DFT results

With PBE, we obtain for C2 Mo1 Si1 (P3m1) ((0001)-plane biaxial strain: +0.8%) a frequency of the lowest Γ-point optical mode (negative values denote imaginary frequencies) of 159.5 cm^-1.
With SevenNet-l3i5 (machine-learned potential), we obtain for Cu2 O4 Si1 (I4₁/amd) a frequency of the lowest Γ-point optical mode (negative values denote imaginary frequencies) of 85.90 cm^-1.
With PBEsol, we obtain for wurtzite InAs (P6₃mc) a frequency of the lowest Γ-point optical mode (negative values denote imaginary frequencies) of 36.54 cm^-1.
Calculations on antiperovskite Y₃InC (+2.4% (110) biaxial strain, out-of-plane dimension fixed) with PBEsol yield a frequency of the lowest Γ-point optical mode (negative values denote imaginary frequencies) of 85.21 cm^-1.